According to r²SCAN, the (102) face of Ni4GaP in Pmc21 (NM calculation) has a γ_surf of 1.51 J m-2.
According to r2SCAN+rVV10, Rh5Bi8 in C2/m has a bulk modulus B_0 of 72 GPa.
At the r²SCAN level, the (201) face of LaMgAl3C2N2 in C2/m shows an adsorption energy of intact CH4 (r²SCAN) of -0.18 eV.
According to the study of doping limits (r2SCAN+rVV10, against HSE06's band edges), hexagonal GaS has a Fermi-level limit for hole doping, measured upward from the top of the valence band of -0.45 eV, an n-type Fermi-level limit below E_C of -0.32 eV and a larger of the doping-limit offsets E_C − E_lim(n) and E_lim(p) − E_V of -0.32 eV.
At the r²SCAN level, the (210) face of ZrRhGe in F-43m shows a WF of 4.15 eV.
At the r2SCAN+U+rVV10 level, Co5Ta2Si2O14 in P-1 shows a D_calc of 5.75 g/cm3 and an energy relative to competing phases of 62 meV per atom.
According to r²SCAN, Co3Ni2Pt in C2/m has a net magnetization of 1.25 Bohr magnetons per atom.
According to r²SCAN, the (10-11) face of Ti8Os4Ir8Ge3Si5 in R3m has a γ_surf of 2.04 J m-2.
According to r2SCAN+rVV10, Sn(OH)F3 in P21/m has a shear modulus G of 34 GPa and a Young's modulus of 81 GPa.
According to r²SCAN, the (112) face of BeAl2GeN4 in I-42m (remark: may be polar) has a γ_surf of 3.16 J m-2.
At the r2SCAN+rVV10 level, the (100) face of CuPd2WTe4 in P-42m shows a WF of 4.57 eV.
At the r²SCAN level, Na5SbO5 in C2/c shows a bulk modulus B_0 of 51 GPa.